Computed values

SrMg2Ta2O8 (space group #160), in the unit cell of SrMg2V2O8 by DFT (PBEsol) -> computed minimum direct band gap 3.474 eV